First-principles data

formula, space group, case, method, remark, result
CuSiP2, "I-42d, tetragonal", -, DFT (PBEsol), -, N(E) within ~0.2 eV of EF 0.529 states/eV per atom; elastic modulus C11 104.9 GPa; elastic modulus C12 114.7 GPa; elastic modulus C13 88.35 GPa; elastic modulus C33 138.7 GPa; elastic modulus C44 24.36 GPa
ZrIr7, Fm-3m, +1% uniaxial strain along [110], DFT (PBEsol), -, N(E) within ~0.2 eV of EF 0.741 states/eV per atom; E_strain 2.316 meV atom⁻¹; axial stress under uniaxial loading (tensile positive) 5.061 GPa
delta-Ni2Al3, "P-3m1, trigonal", -, rMS-RPBEl, -, N(E) within ~0.2 eV of EF 0.261 states/eV per atom
InCa2, "Cmcm, orthorhombic", -, optB88-vdW, doubtful, N(E) within ~0.2 eV of EF 0.772 states/eV per atom